We ran PBEsol on a (11-20)-oriented surface of rhombohedral GeHfO3 (R3m) (8.6 Å film) and found that its E_surf is 0.86 J m-2.
We ran MACE-MPA-0 (machine-learned potential) on a (010)-oriented surface of monoclinic AsGa3P2 (Cc) (17.5 Å film) and found that its E_surf is 0.66 J m-2.
We ran PET-OMat-S (machine-learned potential) on a (100)-oriented surface of tetragonal scandium platinum silicide ScPt2Si2 (P4/nmm) (11.6 Å film) and found that its E_surf is 1.33 J m-2.
We ran PBEsol on a (100)-oriented surface of tetragonal intermetallic TiTa8 (I4/mmm) (14.7 Å film) and found that its E_surf is 2.77 J m-2.
When a (110)-oriented surface of cubic ytterbium platinum antimonide YbPtSb (F-43m) (4.6 Å film) is calculated with SOGGA (remark: doubtful: it includes the strain energy of another functional's geometry), the E_surf is 0.86 J m-2.
When a (100)-oriented surface of tetragonal barium magnesium bismuth hydride BaMgBiH (P4/nmm) (7.1 Å film) is calculated with HSE06, the E_surf is 0.61 J m-2.
When the (010) surface of RuSbAs (P21/c) (12.8 Å film) is calculated with MACE-MPA-0 (machine-learned potential), the E_surf is 1.05 J m-2.
When a (11-20)-oriented surface of rhombohedral intermetallic Pd3Au2In2Sn (R3m) (11.1 Å film) is calculated with GAM (remark: doubtful: it includes the strain energy of another functional's geometry), the E_surf is 0.32 J m-2.
When the (001) surface of MnNi5Zn6 (Immm) (16.9 Å film) is calculated with HISS (remark: doubtful: it includes the strain energy of another functional's geometry), the E_surf is 1.65 J m-2.
When a (010)-oriented surface of orthorhombic Au2Se4SiSr (I222) (19.3 Å film) is calculated with PBEsol, the E_surf is 0.34 J m-2.
When a (010)-oriented surface of monoclinic intermetallic Au6In2Sn (C2/m) (8.0 Å film) is calculated with HSE06 (remark: doubtful: it includes the strain energy of another functional's geometry), the E_surf is 0.29 J m-2.
We ran MACE-MPA-0 (machine-learned potential) on the (100) surface of Ba5O4 (I4/m) (8.7 Å film) and found that its E_surf is 0.15 J m-2.